Fe-Pt-Pd compound Fe5Pt4Pd in P4/mmm
functional: PET-OMat-S (machine-learned potential)
remark: without LO-TO splitting
ω_max(Γ): 291 cm^-1

tin platinum sulfide (SnPt3S8) in P2/m
functional: rVV10
remark: without LO-TO splitting
ω_max(Γ): 330 cm^-1

cadmium mercury zinc telluride (CdHg3ZnTe5) in Imm2
functional: DFT-PBEsol
remark: without LO-TO splitting
ω_max(Γ): 171 cm^-1

PdCuAsO in P4/nmm
functional: DFT-PBEsol
remark: without LO-TO splitting
ω_max(Γ): 521 cm^-1

La2RhPtP2 in P-6m2
functional: SevenNet-l3i5 (machine-learned potential)
remark: without LO-TO splitting
ω_max(Γ): 263 cm^-1

WRuNi2 in I4/mmm
functional: MACE-MPA-0 (machine-learned potential)
remark: without LO-TO splitting
ω_max(Γ): 213 cm^-1

scandium hafnium nitride (ScHfN) in P3m1
functional: PET-MAD-S 1.6 (machine-learned potential)
remark: without LO-TO splitting
ω_max(Γ): 466 cm^-1

Sr6RhGa2 in P-62m
functional: PET-OMAD-S (machine-learned potential)
remark: without LO-TO splitting
ω_max(Γ): 143 cm^-1

yttrium scandium antimonide (YScSb) in P4/nmm
functional: MACE-MPA-0 (machine-learned potential)
remark: without LO-TO splitting
ω_max(Γ): 218 cm^-1

gadolinium bismuth oxide (GdBiO4) in P2_1/c
functional: SevenNet-l3i5 (machine-learned potential)
remark: without LO-TO splitting
ω_max(Γ): 613 cm^-1

SrAl2Ge2O8 in P-3
functional: SevenNet-l3i5 (machine-learned potential)
remark: without LO-TO splitting
ω_max(Γ): 1027 cm^-1

francium sodium iron chloride (Fr2NaFeCl6) in Fm-3m
functional: DFT-PBEsol
remark: without LO-TO splitting
ω_max(Γ): 278 cm^-1

Zr2Ru3PdSi3 in Amm2
functional: PET-OMAD-S (machine-learned potential)
remark: without LO-TO splitting
ω_max(Γ): 406 cm^-1

Y4CN in Imma
functional: DFT-PBEsol
remark: without LO-TO splitting
ω_max(Γ): 488 cm^-1

Y-Pd-Au-Al compound Y2PdAuAl4 in Amm2
functional: PET-MAD-S 1.6 (machine-learned potential)
remark: without LO-TO splitting
ω_max(Γ): 354 cm^-1

Sc-Pt-Zn compound ScPt2Zn in I-4m2
functional: DFT-PBEsol
remark: without LO-TO splitting
ω_max(Γ): 254 cm^-1

TiRhAs in P-62m
functional: PET-OMAD-S (machine-learned potential)
remark: without LO-TO splitting
ω_max(Γ): 278 cm^-1

Ti-Au-Zn compound Ti4AuZn in P4/mmm
functional: PET-OMat-S (machine-learned potential)
remark: without LO-TO splitting
ω_max(Γ): 293 cm^-1

Fe-Co-Pt-Ni compound Fe6CoPt2Ni in P4mm
functional: SevenNet-l3i5 (machine-learned potential)
remark: without LO-TO splitting
ω_max(Γ): 323 cm^-1

Co-Ni-Cu compound CoNiCu in P4/nmm
functional: DFT-PBEsol
remark: without LO-TO splitting
ω_max(Γ): 276 cm^-1

Si3CSn2 in Cm
functional: PET-OMAD-S (machine-learned potential)
remark: without LO-TO splitting
ω_max(Γ): 758 cm^-1

Pt-Au-Ag compound PtAu4Ag4 in I4/mmm
functional: EAM (force field)
remark: without LO-TO splitting
ω_max(Γ): 169 cm^-1

Rh-Cu compound Rh3Cu in I4/mmm
functional: PET-OMat-S (machine-learned potential)
remark: without LO-TO splitting
ω_max(Γ): 220 cm^-1

Hf2CBi in P63/mmc
functional: SevenNet-0 (machine-learned potential)
remark: without LO-TO splitting
ω_max(Γ): 443 cm^-1

La2BiTe in R-3m
functional: MACE-MPA-0 (machine-learned potential)
remark: without LO-TO splitting
ω_max(Γ): 120 cm^-1

FeCo2Ni4 in R3m
functional: DFT (r2SCAN)
remark: without LO-TO splitting
ω_max(Γ): 298 cm^-1

vanadium platinum silicide (V2PtSi2) in P4/mbm
functional: DFT-PBEsol
remark: without LO-TO splitting
ω_max(Γ): 523 cm^-1

Y-Ti-Sn compound YTi6Sn4 in R-3m
functional: PET-OMat-S (machine-learned potential)
remark: without LO-TO splitting
ω_max(Γ): 244 cm^-1

LuTeH in P-6m2
functional: SevenNet-l3i5 (machine-learned potential)
remark: without LO-TO splitting
ω_max(Γ): 1206 cm^-1

V-Pd compound VPd5 in Cmmm
functional: MEAM (force field)
remark: without LO-TO splitting
ω_max(Γ): 249 cm^-1

calcium scandium selenide (CaScSe2) in P4/mmm
functional: MACE-MPA-0 (machine-learned potential)
remark: without LO-TO splitting
ω_max(Γ): 223 cm^-1

Si3Ge2Sn in Cm
functional: PET-OMat-S (machine-learned potential)
remark: without LO-TO splitting
ω_max(Γ): 456 cm^-1